Calculated properties

r2SCAN on r2SCAN+rVV10 geometries run on α-cristobalite SiO₂(101) surface with 4.9 single silanol groups per nm², C atom (in C3H10N, which has no bond to the surface; bonded to 3 H and N) of reacted HNEtMe (turned into C3H10N (with H from the slab, with no bond to the surface)), coverage 0.61 per nm² (remark: other products may be lower) finished: atoms-in-molecules (AIM) charge on C in the ground state = 0.34 e, QTAIM charge of C in the presence of the core hole, including the hole's charge = -0.78 e, gain in QTAIM electron population of the adsorbate due to the core hole (exaggerates the charge transfer) = 0.08